Simulation summary

At the PET-MAD-S 1.6 (machine-learned potential) level, rhombohedral cadmium beryllium selenide (Cd$_{3}$BeSe$_{4}$) in R3m, No. 160 shows a C$_{44}$ of 16.61 GPa, a VRH Poisson's ratio of 0.350, a speed of sound (longitudinal, polycrystalline) of 3.755 km/s, a polycrystalline transverse sound velocity of 1.803 km/s and a θ$_{D}$^el of 204.2 K.